Simulation summary

compound & symmetry & system & method & remark & substitution energy [eV] \\
\hline
kotulskite (palladium monotelluride) & No. 194 & vanadium substituting for Pd, 1/16 substitution & DFT-PBEsol & - & 0.6 \\
chalcopyrite AGSe & No. 122 & Br substituting for Se, 1/16 substitution & DFT (LDA) & doubtful: it includes the strain energy of another functional's geometry & 0.6 \\
orthorhombic Ba3Ga2Ge2 & No. 71 & Zn substituting for Ga, 1/10 substitution & r2SCAN+rVV10 & doubtful: it includes the strain energy of another functional's geometry & 0.5 \\
TaTe4 & C2/c & Zn substituting for Ta, 1 in 6 & optB88-vdW & doubtful: it includes the strain energy of another functional's geometry & 1.7 \\
RbCoCl3 & P63/mmc & Bi substituting for Co, 1 in 6 & DFT-PBEsol & - & -0.6 \\
trigonal YCoGa & No. 157 & Al substituting for Ga, 1/9 substitution & DFT-r2SCAN & doubtful: the cells may differ in a second way, such as a distortion that only some of them made, so their differences needn't come from the stated change & -0.1 \\
rhombohedral Sc6TeO12 & No. 148 & Pb substituting for Sc, 1/12 substitution & r2SCAN+rVV10 & doubtful: the cell isn't fully relaxed & 8.3 \\
monoclinic Cd3SbClI2 & No. 6 & Se substituting for I (2-fold site), 1/8 substitution & DFT-HSE06 & doubtful & 1.4 \\
Nb2Mo2S7Se & P3m1 & Br substituting for S (site 1 of 7), 1 in 21 & r2SCAN+D3(BJ) & - & -0.3 \\
tetragonal Mg2ZrPt9 & No. 123 & Ni substituting for Pt (site 1 of 4), 1/18 substitution & optB88-vdW & doubtful: it includes the strain energy of another functional's geometry & 0.6 \\
orthorhombic Pd3Bi & No. 51 & Si substituting for Bi (site 2 of 2), 1/8 substitution & DFT-HSE06 & - & -0.2 \\
SrLaAsSe & R3m & Bi substituting for Se, 1 in 7 & BLYP & doubtful: it includes the strain energy of another functional's geometry & 3.4 \\
triclinic MgSc3N & No. 1 & O substituting for N (site 2 of 2), 1/6 substitution & DFT (LDA) & doubtful: it includes the strain energy of another functional's geometry & -2.1 \\
VCo6Ge & P4/mmm & Si substituting for Ge, 1 in 4 & PET-OMat-S (machine-learned potential) & - & -0.8 \\
LuVO4 & C2/c & Ir substituting for V, 1 in 4 & vdW-DF-cx & doubtful: it includes the strain energy of another functional's geometry & 8.0 \\
IrBiS & Pca21 & Pb substituting for Bi, 1 in 8 & r2SCAN+SOC & doubtful: it includes the strain energy of another functional's geometry & 0.4 \\